rhombohedral ZnFe(CO3)2 (space group R-3, no. 148)
functional: r2SCAN+U
calculated min. direct gap: 3.35 eV